{"compound": "Ag2PtZrO5", "space_group": "Pnma", "method": "PET-MAD, harmonic, on a structure that the potential relaxed and DFT didn't", "lowest Γ-point optical phonon frequency from a machine-learned potential (negative if imaginary) [1/cm]": 37, "MLIP highest zone-center phonon frequency without the non-analytical correction [1/cm]": 718, "MLIP-predicted frequency of the softest cell-doubling mode (negative for an unstable mode) [1/cm]": 22, "frequency of the most unstable phonon mode with a machine-learned interatomic potential (negative, or 0 if all modes are stable) [1/cm]": 0, "upper limit of the phonon spectrum predicted by an ML potential [1/cm]": 718, "MLIP-predicted mean phonon wavenumber [1/cm]": 311}
{"compound": "olivine-type GeMg2S4", "method": "DFT (r2SCAN)", "shear modulus G [GPa]": 32, "elastic modulus (E) [GPa]": 81}
{"compound": "CaHfGe2 (calcium hafnium germanide)", "space_group": "P2_1/m", "method": "DFT (r2SCAN)", "density ρ [g cm⁻³]": 7.18, "E_compound − E_competing phases [meV per atom]": 45, "cohesive energy E_c [eV/atom]": 4.74, "total DOS at the Fermi energy [per eV per atom]": 0.32}
{"compound": "InNO4Sr", "space_group": "P2_1/c", "method": "DFT (r2SCAN)", "density ρ [g cm⁻³]": 4.80, "E_compound − E_competing phases [meV per atom]": 85, "cohesive energy E_c [eV/atom]": 4.57}